Computed values

With PBEsol+SOC, we obtain for O-site As (4-fold site) in orthorhombic calcium zirconium trioxide (on 1 of 24 sublattice sites) a cell spin magnetic moment of 0.995 Bohr magnetons, a maximum local spin moment of 0.321 Bohr magnetons and a max. abs. orbital moment on a single atom of 0.044 Bohr magnetons.
Calculations on a neutral Ba vacancy (8-fold site) in Ba3CrO5 [I4/mcm] (36-atom cell) with EV93 yield a cell spin magnetic moment of 6.012 Bohr magnetons and a maximum local spin moment of 1.476 Bohr magnetons.
With r2SCAN, we obtain for Cu-site Pt in 2H-copper(I) aluminate (on 1 of 8 sublattice sites) a cell spin magnetic moment of 0.945 Bohr magnetons and a maximum local spin moment of 0.210 Bohr magnetons.
Calculations on Cu substituting for Mg in wolframite-type MgWO4 [P2/c] (1 in 4) with r2SCAN yield a cell spin magnetic moment of 1 Bohr magnetons and a maximum local spin moment of 0.723 Bohr magnetons.
Calculations on Si substituting for As in Ga4NP2As [Pmm2] (1 in 4) with PBEsol (remark: doubtful) yield a cell spin magnetic moment of 0.223 Bohr magnetons and a maximum local spin moment of 0.032 Bohr magnetons.
With r2SCAN+D3(BJ)-ATM, we obtain for BGe5N8 [P1] (far pair) (remark: doubtful: the moment doesn't fit the electron count, so bands are partly filled on this k-mesh) a cell spin magnetic moment of 1.5 Bohr magnetons and a maximum local spin moment of 0.472 Bohr magnetons.
Calculations on Hg-site Au in K2HgSnSe4 [I-42m] (on 1 of 4 sublattice sites) with r2SCAN+D3(BJ) yield a cell spin magnetic moment of 1 Bohr magnetons and a maximum local spin moment of 0.243 Bohr magnetons.
Calculations on Ga-site Cd in rhombohedral lanthanum gallium oxide [R-3c] (on 1 of 6 sublattice sites) with PBEsol yield a cell spin magnetic moment of 1 Bohr magnetons and a maximum local spin moment of 0.130 Bohr magnetons.
Calculations on a neutral vacancy on the Zn sublattice (site 1 of 5) in MgZn5SSe5 [Cm] (36-atom host supercell) with r2SCAN (remark: doubtful: the moment doesn't fit the electron count, so bands are partly filled on this k-mesh) yield a cell spin magnetic moment of 1.063 Bohr magnetons and a maximum local spin moment of 0.160 Bohr magnetons.
With PBEsol, we obtain for a neutral Zn vacancy (site 1 of 2) in Mg3Zn4O7 [Imm2] (28-atom cell) a cell spin magnetic moment of 1.999 Bohr magnetons and a maximum local spin moment of 0.360 Bohr magnetons.
With LDA, we obtain for a neutral vacancy on the Li sublattice in Rb2NaLiTe2 [P-4m2] (24-atom host supercell) a cell spin magnetic moment of 0.953 Bohr magnetons and a maximum local spin moment of 0.180 Bohr magnetons.
Calculations on Ta-site Ir in B-tantalum(V) oxide (on 1 of 8 sublattice sites) with PBEsol yield a cell spin magnetic moment of 2 Bohr magnetons.